Q: What does DFT (PBEsol) give for MoNa2O2Te2 [C2/c, No. 15] (remark: without LO-TO splitting)?
A: The ω_max(Γ) is 896 1/cm.